Calculated properties

Ru-Al compound RuAl2 in I4/mmm, (100) biaxial strain, ε∥ = +1.5%, ε⊥ = 0
functional: SG4
strain-induced change in total energy: 7.507 meV atom⁻¹
average of the two in-plane principal stresses (tension taken as positive): 5.811 GPa

ordered HgS0.25Te0.75 in P-43m, (001) plane strained biaxially by +1.5%
functional: Stillinger-Weber (force field)
strain-induced change in total energy: 2.288 meV atom⁻¹
average of the two in-plane principal stresses (tension taken as positive): 0.771 GPa

CaGa4O7 (calcium gallium oxide) in C2/c, under uniaxial strain of +1.6% in the [100] direction
functional: GGA-PBEsol
strain-induced change in total energy: 0.892 meV atom⁻¹
longitudinal stress in uniaxial tension (+) or compression (−): 1.458 GPa

InBiSe2 (indium bismuth selenide) in R3m, under uniaxial strain of +1% in the [1-100] direction
functional: DFT-LDA
strain-induced change in total energy: 0.366 meV atom⁻¹
longitudinal stress in uniaxial tension (+) or compression (−): 0.434 GPa

ZrPtS4 (zirconium platinum sulfide) in P2/m, under uniaxial strain of +1% in the [001] direction
functional: PET-OMat-S+D3(BJ) (machine-learned potential)
strain-induced change in total energy: 0.519 meV atom⁻¹
longitudinal stress in uniaxial tension (+) or compression (−): 0.817 GPa

rhodochrosite (MnCO3) in R-3c, +1% uniaxial strain along [0001]
functional: MACE-MPA-0 (machine-learned potential)
strain-induced change in total energy: 0.342 meV atom⁻¹
longitudinal stress in uniaxial tension (+) or compression (−): 0.991 GPa

Tl2Ni3Se4 in Fmmm, +2.4% shear strain between [010] and [100]
functional: optB88-vdW
strain-induced change in total energy: 0.646 meV atom⁻¹
shear stress: 0.346 GPa

corundum-type Ta2Mg4O9, (11-20) plane strained biaxially by -2%
functional: GGA-PBEsol
strain-induced change in total energy: 8.439 meV atom⁻¹
average of the two in-plane principal stresses (tension taken as positive): -6.203 GPa

Li5PS4Cl2 in Amm2, under uniaxial strain of -4.5% in the [010] direction, other dimensions fixed
functional: PET-OMAD-S (machine-learned potential)
strain-induced change in total energy: 6.225 meV atom⁻¹
longitudinal stress in uniaxial tension (+) or compression (−): -2.567 GPa

bismuth oxytelluride in I4/mmm, (100) plane strained biaxially by +2.4%
functional: PET-OMAD-S (machine-learned potential)
strain-induced change in total energy: 7.509 meV atom⁻¹
average of the two in-plane principal stresses (tension taken as positive): 2.394 GPa

2H-CuAlO2 in P63/mmc, +1.5% biaxial strain in the (10-10) plane
functional: GGA-PBEsol
strain-induced change in total energy: 5.942 meV atom⁻¹
average of the two in-plane principal stresses (tension taken as positive): 6.777 GPa

Bi2TeO6 in Aea2, (001) plane strained biaxially by -0.75%
functional: GGA-PBEsol
strain-induced change in total energy: 1.264 meV atom⁻¹
average of the two in-plane principal stresses (tension taken as positive): -1.648 GPa

ordered Hg0.5Zn0.5Se in Cm, under uniaxial strain of -0.75% in the [11-20] direction
functional: PET-MAD-S 1.6 (machine-learned potential)
strain-induced change in total energy: 0.226 meV atom⁻¹
longitudinal stress in uniaxial tension (+) or compression (−): -0.369 GPa

TiNbN2 (titanium niobium nitride) in P4/mmm, (001) plane strained biaxially by -0.8%
functional: HSE
remark: doubtful
strain-induced change in total energy: 3.730 meV atom⁻¹

ordered In0.8Ga0.2N in I-4, (001) plane strained biaxially by +1.2%
functional: r²SCAN
strain-induced change in total energy: 2.038 meV atom⁻¹
average of the two in-plane principal stresses (tension taken as positive): 1.831 GPa

CuAl2-type In2Ag, under uniaxial strain of -0.75% in the [001] direction
functional: PET-MAD-S 1.6 (machine-learned potential)
strain-induced change in total energy: 0.219 meV atom⁻¹
longitudinal stress in uniaxial tension (+) or compression (−): -0.425 GPa